Relaxed structures from a DFT study of B on N's site at the perfect screw dislocation in BN (F-43m)

They can include metastable forms and reference structures, such as a clean host or a free molecule. Learned potentials proposed many of the starting structures, and made any amorphous part.

The defect in the perfect supercell (B289N287), relaxed in r2SCAN:
576
Lattice="13.2641 -12.5055 0 13.2641 12.5055 0 0 0 10.2107" pbc="T T T"
N 13.268 -10.941 0
B 14.74 -10.421 0
N 10.317 -8.858 0
N 14.739 -8.858 0
B 11.79 -8.338 0
B 16.211 -8.337 0
N 7.369 -6.774 0
N 11.789 -6.774 0
N 16.21 -6.774 0
B 8.842 -6.254 0
B 13.262 -6.253 0
B 17.681 -6.251 0.003
N 8.842 -4.69 0
N 13.261 -4.69 0
N 17.68 -4.692 0.001
B 5.897 -4.169 0
B 10.315 -4.17 0
B 14.733 -4.169 0
B 19.146 -4.156 0.017
N 5.897 -2.606 0
N 10.314 -2.606 0
N 14.73 -2.606 0
N 19.113 -2.609 0.033
N 23.635 -2.609 0.019
B 2.953 -2.084 0
B 7.37 -2.085 0
B 11.787 -2.085 0
B 16.203 -2.085 0.001
N 2.952 -0.521 0
N 7.37 -0.521 0
N 11.788 -0.521 0
N 16.207 -0.522 0
N 20.626 -0.504 0.01
N 25.065 -0.52 0.002
B 0.006 0.001 0.001
B 4.423 0 0
B 8.842 -0.001 0
B 13.262 -0.001 0
B 17.684 -0.002 0
B 22.108 -0.004 -0.001
N 4.423 1.564 0
N 8.843 1.563 0
N 13.263 1.563 0
N 17.684 1.563 0
N 22.108 1.564 0.001
B 5.895 2.083 0
B 10.317 2.082 0
B 14.737 2.084 0
B 19.158 2.084 0
B 23.582 2.083 0
N 5.896 3.648 0
N 10.317 3.647 0
N 14.738 3.647 0
N 19.158 3.648 0
B 7.368 4.162 0.001
B 11.793 4.168 0
B 16.212 4.168 0
B 20.633 4.167 0
N 7.369 5.732 0
N 11.792 5.732 -0.001
N 16.213 5.731 0
B 8.847 6.23 0.006
B 13.269 6.253 0
B 17.687 6.252 0
N 13.27 7.815 0.001
N 17.688 7.816 0
B 10.34 8.35 0
B 14.744 8.337 0
N 14.747 9.9 0.001
B 11.816 10.419 0.012
B 20.582 -2.11 0.083
B 12.528 -10.423 1.276
N 12.527 -8.859 1.276
N 16.949 -8.858 1.276
B 9.579 -8.338 1.276
B 14 -8.338 1.276
N 9.579 -6.775 1.276
N 13.999 -6.775 1.276
N 18.421 -6.773 1.277
B 6.632 -6.254 1.276
B 11.052 -6.254 1.276
B 15.471 -6.253 1.277
B 19.892 -6.25 1.281
N 6.633 -4.69 1.276
N 11.051 -4.69 1.276
N 15.469 -4.691 1.277
N 19.892 -4.689 1.28
B 8.106 -4.17 1.276
B 12.523 -4.169 1.276
B 16.939 -4.167 1.279
B 21.36 -4.156 1.293
N 3.689 -2.605 1.276
N 8.106 -2.606 1.276
N 12.522 -2.606 1.276
N 16.928 -2.606 1.285
N 21.362 -2.61 1.325
B 5.161 -2.085 1.276
B 9.578 -2.085 1.276
B 13.995 -2.085 1.276
B 18.397 -2.086 1.287
B 22.846 -2.089 1.276
N 0.744 -0.521 1.277
N 5.161 -0.521 1.276
N 9.579 -0.521 1.276
N 13.997 -0.521 1.276
N 18.413 -0.52 1.281
N 22.845 -0.526 1.275
B 2.214 0 1.277
B 6.633 -0.001 1.276
B 11.052 -0.001 1.276
B 15.472 0 1.276
B 19.89 0.004 1.284
B 24.32 -0.003 1.275
N 2.213 1.564 1.276
N 6.633 1.563 1.276
N 11.052 1.563 1.276
N 15.473 1.563 1.276
N 19.893 1.568 1.279
N 24.319 1.562 1.276
B 3.685 2.084 1.276
B 8.106 2.082 1.277
B 12.527 2.084 1.276
B 16.948 2.084 1.276
B 21.369 2.083 1.276
N 8.106 3.647 1.276
N 12.527 3.647 1.276
N 16.948 3.647 1.276
N 21.369 3.647 1.276
B 5.157 4.169 1.277
B 9.58 4.165 1.277
B 14.002 4.168 1.276
B 18.422 4.168 1.276
N 9.58 5.732 1.276
N 14.003 5.731 1.276
N 18.423 5.732 1.276
B 11.059 6.254 1.277
B 15.477 6.252 1.276
N 11.058 7.813 1.277
N 15.479 7.815 1.276
B 12.537 8.338 1.279
B 16.952 8.337 1.276
N 12.548 9.899 1.284
B 14.013 10.421 1.28
N 13.266 -10.943 2.553
B 14.739 -10.422 2.553
N 10.316 -8.859 2.552
N 14.738 -8.858 2.553
B 11.789 -8.339 2.552
B 16.21 -8.337 2.553
N 7.369 -6.774 2.552
N 11.789 -6.775 2.552
N 16.209 -6.774 2.553
B 8.842 -6.254 2.552
B 13.261 -6.254 2.553
B 17.681 -6.252 2.554
N 8.842 -4.69 2.552
N 13.26 -4.691 2.553
N 17.68 -4.69 2.554
B 5.897 -4.169 2.552
B 10.314 -4.17 2.552
B 14.731 -4.169 2.553
B 19.152 -4.165 2.557
N 5.898 -2.606 2.552
N 10.314 -2.606 2.552
N 14.727 -2.606 2.554
N 19.148 -2.606 2.56
N 23.587 -2.608 2.555
B 2.954 -2.085 2.553
B 7.37 -2.085 2.552
B 11.786 -2.085 2.552
B 16.198 -2.084 2.555
B 20.632 -2.087 2.569
N 2.952 -0.521 2.553
N 7.37 -0.521 2.552
N 11.787 -0.521 2.552
N 16.204 -0.52 2.554
N 20.63 -0.52 2.557
N 25.058 -0.523 2.553
B 0.003 -0.001 2.552
B 4.424 0 2.553
B 8.842 -0.001 2.553
B 13.261 0 2.552
B 17.68 0.001 2.554
B 22.106 -0.003 2.552
N 4.423 1.564 2.553
N 8.843 1.563 2.553
N 13.262 1.563 2.552
N 17.682 1.565 2.553
N 22.107 1.562 2.552
B 5.895 2.084 2.553
B 10.316 2.083 2.553
B 14.737 2.084 2.552
B 19.157 2.087 2.554
B 23.58 2.082 2.552
N 5.895 3.648 2.553
N 10.316 3.648 2.552
N 14.737 3.647 2.552
N 19.158 3.649 2.553
B 7.368 4.168 2.553
B 11.792 4.168 2.553
B 16.212 4.168 2.552
B 20.633 4.168 2.553
N 7.368 5.732 2.553
N 11.792 5.731 2.552
N 16.213 5.731 2.552
B 8.842 6.254 2.555
B 13.268 6.252 2.553
B 17.687 6.253 2.552
N 8.844 7.812 2.553
N 13.269 7.814 2.553
N 17.688 7.816 2.552
B 10.32 8.338 2.553
B 14.744 8.336 2.553
N 14.748 9.899 2.554
B 11.798 10.42 2.554
B 12.527 -10.423 3.829
N 12.527 -8.859 3.829
N 16.949 -8.858 3.829
B 9.579 -8.339 3.829
B 14 -8.338 3.829
N 9.579 -6.775 3.829
N 13.999 -6.775 3.829
N 18.421 -6.773 3.829
B 6.632 -6.253 3.829
B 11.052 -6.254 3.829
B 15.471 -6.253 3.829
B 19.893 -6.251 3.829
N 6.633 -4.69 3.829
N 11.051 -4.691 3.829
N 15.469 -4.69 3.829
N 19.893 -4.69 3.829
B 8.106 -4.169 3.829
B 12.523 -4.169 3.829
B 16.941 -4.167 3.829
B 21.369 -4.167 3.829
N 3.69 -2.606 3.829
N 8.106 -2.606 3.829
N 12.521 -2.606 3.829
N 16.937 -2.605 3.829
N 21.369 -2.607 3.829
B 5.162 -2.085 3.829
B 9.578 -2.085 3.829
B 13.992 -2.085 3.829
B 18.413 -2.084 3.829
B 22.847 -2.086 3.829
N 0.741 -0.522 3.829
N 5.161 -0.521 3.829
N 9.579 -0.521 3.829
N 13.995 -0.521 3.829
N 18.416 -0.519 3.829
N 22.845 -0.523 3.829
B 2.214 0 3.829
B 6.633 0 3.829
B 11.052 -0.001 3.829
B 15.47 0.001 3.829
B 19.893 0.002 3.829
B 24.319 -0.002 3.829
N 2.212 1.563 3.829
N 6.633 1.564 3.829
N 11.052 1.564 3.829
N 15.471 1.564 3.829
N 19.893 1.565 3.829
N 24.318 1.561 3.829
B 3.685 2.084 3.829
B 8.106 2.084 3.829
B 12.527 2.084 3.829
B 16.946 2.085 3.829
B 21.369 2.082 3.829
N 8.106 3.648 3.829
N 12.527 3.647 3.829
N 16.947 3.648 3.829
N 21.369 3.647 3.829
B 5.157 4.169 3.829
B 9.579 4.168 3.829
B 14.002 4.168 3.829
B 18.422 4.17 3.829
N 9.58 5.731 3.829
N 14.003 5.731 3.829
N 18.423 5.732 3.829
B 11.056 6.253 3.829
B 15.477 6.252 3.829
N 11.057 7.814 3.829
N 15.479 7.815 3.829
B 12.532 8.336 3.829
B 16.952 8.336 3.829
N 12.535 9.898 3.829
B 14.008 10.421 3.829
N 13.266 -10.943 5.105
B 14.739 -10.422 5.105
N 10.316 -8.859 5.105
N 14.738 -8.858 5.105
B 11.789 -8.339 5.105
B 16.21 -8.337 5.105
N 7.369 -6.774 5.105
N 11.789 -6.775 5.105
N 16.209 -6.774 5.105
B 8.842 -6.254 5.105
B 13.261 -6.254 5.105
B 17.682 -6.251 5.104
N 8.842 -4.69 5.105
N 13.26 -4.691 5.105
N 17.68 -4.69 5.104
B 5.897 -4.169 5.105
B 10.314 -4.17 5.105
B 14.731 -4.169 5.104
B 19.152 -4.164 5.1
N 5.898 -2.606 5.105
N 10.314 -2.606 5.105
N 14.727 -2.606 5.103
N 19.148 -2.606 5.098
N 23.587 -2.608 5.103
B 2.954 -2.085 5.104
B 7.37 -2.085 5.105
B 11.786 -2.085 5.105
B 16.198 -2.084 5.102
B 20.632 -2.087 5.088
N 2.952 -0.521 5.105
N 7.37 -0.521 5.105
N 11.787 -0.521 5.105
N 16.204 -0.52 5.104
N 20.63 -0.519 5.1
N 25.058 -0.523 5.104
B 0.003 -0.001 5.105
B 4.424 0 5.105
B 8.842 -0.001 5.105
B 13.261 0 5.105
B 17.68 0.001 5.104
B 22.106 -0.003 5.105
N 4.423 1.564 5.105
N 8.843 1.563 5.105
N 13.262 1.563 5.105
N 17.682 1.565 5.104
N 22.107 1.562 5.105
B 5.895 2.084 5.105
B 10.316 2.083 5.105
B 14.737 2.084 5.105
B 19.157 2.087 5.103
B 23.58 2.082 5.105
N 5.895 3.648 5.105
N 10.316 3.648 5.106
N 14.737 3.647 5.105
N 19.158 3.649 5.104
B 7.368 4.169 5.104
B 11.792 4.168 5.105
B 16.212 4.168 5.105
B 20.633 4.168 5.105
N 7.368 5.732 5.105
N 11.792 5.731 5.105
N 16.213 5.731 5.105
B 8.842 6.254 5.103
B 13.268 6.252 5.105
B 17.687 6.253 5.105
N 8.844 7.812 5.105
N 13.269 7.814 5.104
N 17.688 7.816 5.105
B 10.32 8.338 5.104
B 14.744 8.336 5.104
N 14.748 9.899 5.103
B 11.798 10.42 5.103
N 21.362 -2.609 6.332
B 12.528 -10.422 6.381
N 12.527 -8.859 6.381
N 16.949 -8.857 6.381
B 9.579 -8.338 6.381
B 14 -8.338 6.381
N 9.579 -6.774 6.381
N 13.999 -6.775 6.381
N 18.421 -6.773 6.381
B 6.632 -6.254 6.381
B 11.052 -6.254 6.381
B 15.471 -6.253 6.381
B 19.892 -6.25 6.377
N 6.633 -4.69 6.381
N 11.051 -4.69 6.381
N 15.469 -4.691 6.381
N 19.892 -4.689 6.378
B 8.106 -4.17 6.381
B 12.523 -4.169 6.381
B 16.939 -4.167 6.378
B 21.36 -4.155 6.366
N 3.689 -2.605 6.381
N 8.106 -2.606 6.381
N 12.522 -2.606 6.381
N 16.928 -2.606 6.373
B 5.161 -2.085 6.381
B 9.578 -2.085 6.381
B 13.995 -2.085 6.381
B 18.397 -2.086 6.37
B 22.846 -2.088 6.382
N 0.744 -0.521 6.38
N 5.161 -0.521 6.381
N 9.579 -0.521 6.381
N 13.997 -0.521 6.381
N 18.413 -0.519 6.377
N 22.845 -0.525 6.382
B 2.214 0 6.381
B 6.633 -0.001 6.381
B 11.052 -0.001 6.381
B 15.472 0 6.381
B 19.89 0.005 6.373
B 24.32 -0.003 6.382
N 2.213 1.564 6.381
N 6.633 1.563 6.381
N 11.052 1.563 6.382
N 15.473 1.563 6.381
N 19.892 1.568 6.378
N 24.319 1.562 6.381
B 3.685 2.084 6.381
B 8.106 2.082 6.381
B 12.527 2.084 6.382
B 16.948 2.084 6.381
B 21.369 2.084 6.381
N 8.106 3.647 6.382
N 12.527 3.647 6.382
N 16.948 3.648 6.381
N 21.37 3.648 6.381
B 5.157 4.169 6.38
B 9.58 4.165 6.381
B 14.002 4.168 6.382
B 18.422 4.169 6.381
N 9.58 5.733 6.382
N 14.003 5.731 6.381
N 18.423 5.732 6.381
B 11.059 6.254 6.381
B 15.477 6.252 6.381
N 11.058 7.813 6.381
N 15.479 7.815 6.381
B 12.537 8.338 6.379
B 16.952 8.337 6.381
N 12.548 9.899 6.373
B 14.013 10.421 6.377
B 19.146 -4.155 7.641
N 19.113 -2.609 7.625
N 23.635 -2.609 7.638
B 20.583 -2.107 7.575
N 20.625 -0.501 7.646
B 11.816 10.419 7.645
N 13.268 -10.941 7.657
B 14.74 -10.421 7.657
N 10.317 -8.858 7.657
N 14.739 -8.858 7.658
B 11.79 -8.338 7.658
B 16.211 -8.337 7.657
N 7.369 -6.774 7.658
N 11.789 -6.774 7.658
N 16.21 -6.774 7.658
B 8.842 -6.254 7.658
B 13.262 -6.253 7.658
B 17.681 -6.251 7.655
N 8.842 -4.69 7.658
N 13.261 -4.69 7.658
N 17.681 -4.692 7.657
B 5.897 -4.169 7.658
B 10.315 -4.17 7.658
B 14.733 -4.169 7.658
N 5.897 -2.606 7.658
N 10.314 -2.606 7.658
N 14.73 -2.606 7.658
B 2.953 -2.084 7.657
B 7.37 -2.085 7.658
B 11.787 -2.085 7.658
B 16.203 -2.085 7.657
N 2.952 -0.521 7.657
N 7.37 -0.521 7.658
N 11.788 -0.521 7.658
N 16.207 -0.522 7.657
N 25.066 -0.52 7.655
B 0.006 0.001 7.657
B 4.423 0 7.658
B 8.842 -0.001 7.658
B 13.262 -0.001 7.658
B 17.684 -0.002 7.657
B 22.108 -0.003 7.657
N 4.423 1.564 7.658
N 8.843 1.563 7.658
N 13.263 1.563 7.658
N 17.684 1.563 7.658
N 22.108 1.564 7.656
B 5.895 2.083 7.657
B 10.317 2.082 7.658
B 14.737 2.084 7.658
B 19.158 2.084 7.657
B 23.582 2.084 7.658
N 5.896 3.648 7.658
N 10.317 3.647 7.658
N 14.738 3.647 7.658
N 19.158 3.648 7.657
B 7.368 4.162 7.657
B 11.793 4.168 7.658
B 16.212 4.168 7.658
B 20.633 4.167 7.658
N 7.369 5.732 7.658
N 11.792 5.732 7.658
N 16.213 5.731 7.658
B 8.846 6.231 7.653
B 13.269 6.253 7.658
B 17.687 6.252 7.658
N 8.841 7.835 7.663
N 13.27 7.815 7.657
N 17.688 7.816 7.658
B 14.744 8.337 7.657
B 10.34 8.35 7.658
N 14.747 9.9 7.657
B 12.531 -10.419 8.934
N 12.529 -8.857 8.934
N 16.95 -8.857 8.934
B 9.579 -8.338 8.934
B 14.001 -8.336 8.934
N 9.579 -6.775 8.934
N 14 -6.774 8.934
N 18.422 -6.772 8.934
B 6.632 -6.254 8.934
B 11.052 -6.254 8.934
B 15.472 -6.252 8.934
N 6.633 -4.69 8.934
N 11.051 -4.69 8.934
N 15.471 -4.69 8.934
N 19.9 -4.672 8.935
B 21.369 -4.369 8.936
B 8.106 -4.17 8.934
B 12.524 -4.169 8.934
B 16.943 -4.167 8.934
N 3.689 -2.605 8.934
N 8.106 -2.606 8.934
N 12.523 -2.606 8.934
N 16.939 -2.607 8.934
B 21.371 -2.368 8.934
B 5.161 -2.085 8.934
B 9.578 -2.085 8.934
B 13.996 -2.085 8.934
B 18.418 -2.088 8.934
B 22.943 -2.107 8.934
N 0.744 -0.52 8.934
N 5.161 -0.521 8.934
N 9.579 -0.521 8.934
N 13.997 -0.521 8.934
N 18.42 -0.525 8.934
N 22.86 -0.502 8.934
B 2.214 0 8.934
B 6.633 -0.001 8.934
B 11.052 -0.001 8.934
B 15.472 -0.001 8.934
B 19.894 -0.003 8.933
B 24.33 0.004 8.934
N 2.214 1.564 8.934
N 6.633 1.563 8.934
N 11.053 1.563 8.934
N 15.473 1.563 8.934
N 19.894 1.564 8.934
N 24.324 1.568 8.934
B 3.686 2.084 8.934
B 8.106 2.081 8.934
B 12.527 2.083 8.934
B 16.948 2.083 8.934
B 21.37 2.082 8.934
N 8.106 3.647 8.934
N 12.527 3.647 8.934
N 16.948 3.647 8.934
N 21.37 3.647 8.934
B 5.157 4.165 8.934
B 9.582 4.162 8.934
B 14.003 4.168 8.934
B 18.423 4.168 8.934
N 9.58 5.732 8.934
N 14.003 5.731 8.934
N 18.423 5.732 8.934
B 6.625 6.231 8.934
B 11.062 6.255 8.934
B 15.478 6.253 8.934
N 11.062 7.816 8.934
N 15.479 7.816 8.934
B 12.539 8.34 8.934
B 16.952 8.337 8.934
N 12.546 9.899 8.934
B 14.011 10.421 8.934
N 8.841 7.833 10.206
